an O vacancy with added NH near the interface of amorphous Al2O3 on amorphous InGaZnO4, 2.4 Å into the amorphous InGaZnO4 from interface 1
functional: HSE06
remark: one site in one model; a metastable level; the glass itself may hold the carrier; this method missed its lab check
thermodynamic transition level ε(+1/0) relative to the valence band maximum of amorphous InGaZnO₄: 0.91 eV

(N_O + F) near the a-SiO₂/a-InGaZnO₄ interface (model 2), in the amorphous InGaZnO₄, 3.5 Å away from interface 1
functional: TASK
remark: one site in one model; includes a wider rearrangement of the stack; the same calculation in HSE06 missed its lab check
thermodynamic transition level ε(+1/-2) relative to the valence band maximum of amorphous InGaZnO₄: 1.27 eV

W on Ga's site near the interface of amorphous HfO2 on amorphous InGaZnO4, 2.8 Å into the amorphous InGaZnO4 from interface 1
functional: HISS
remark: one site in one model; a metastable level in HSE06; the glass itself may hold the carrier; the same calculation in HSE06 missed its lab check
thermodynamic transition level ε(+3/+2) relative to the valence band maximum of amorphous InGaZnO₄: 3.47 eV
thermodynamic transition level ε(+2/+1) relative to the valence band maximum of amorphous InGaZnO₄: 3.04 eV